DFT results

| Compound | Symmetry | Functional | Calculated band gap [eV] |
|---|---|---|---|
| PbHgY | I4/mmm | DFT-r2SCAN | 0.0 |
| Ir₂Ni₄Lu₃B₃ | C2 | DFT-PBE | 0.0 |